{"compound": "cubic GdRhTe", "space_group": "F-43m", "system": "transition: either", "method": "HSE06 fit to orders", "T_ord^MFA (HSE06 total-energy mapping) [K]": 23, "Curie–Weiss temperature Θ_CW from a spin-model fit to HSE06 energies of magnetic orders [K]": 23, "magnon bandwidth from HSE06 energy mapping [meV]": 2}